First-principles data

We ran DFT (r2SCAN) on SrCuBeGaSe4 (P31) and found that its bulk modulus is 55 GPa. We ran DFT (r2SCAN) on Sc4SrO6 (#63) and found that its density is 4.55 g/cm³, its energy above competing phases is 78 meV/atom, its cohesive energy is 6.61 eV/atom and its states at Fermi level is 0.33 per eV per atom. We ran DFT (r2SCAN) on AuPt3 (#164) and found that its formation energy is 0.03 eV/atom. When the SnCuLiTe2 (101) surface (#62) is calculated with r2SCAN+rVV10, the ionization potential is 4.09 eV. We ran r2SCAN+rVV10 on HgF2·H2O (#11) and found that its computed band gap is 2.19 eV. We ran r2SCAN+D4 on 2H graphite (C) and found that its shear modulus is 119 GPa and its Young's modulus is 287 GPa. Measurements on C (P63/mmc) find a shear modulus of 9.7 GPa (graphite, polycrystal, 298 K, isotropic graphite, extrapolated to zero porosity) and a Young's modulus of 1000 GPa (graphite, single crystal, whisker, tensile along whisker axis). When BeZn4Ca15O20 (#1) is calculated with r2SCANh (remark: without LO-TO splitting), the highest zone-center phonon is 836 cm-1. When the Al9Ir3La2 (010) surface (#63) is calculated with DFT (r2SCAN), the work function is 3.24 eV. We ran DFT (r2SCAN) on the Ra2P2S6 (10-1) surface (#14) and found that its surface energy is 0.24 J/m2. We ran RPBE on the InNi2Nd2 (001) surface (#141) and found that its adsorption energy of N by RPBE is -0.68 eV. When CsSnTe2 (P-1) is calculated with r2SCAN+rVV10, the magnetic moment is 0.00 μB/atom. When Al5CuS8 (#216) is calculated with the study of doping limits (r2SCAN+rVV10, against HSE06's band edges), the p-type doping limit above the valence-band top is 0.31 eV, the n-type doping limit below the conduction-band bottom is 0.49 eV and the lower doping limit is 0.31 eV.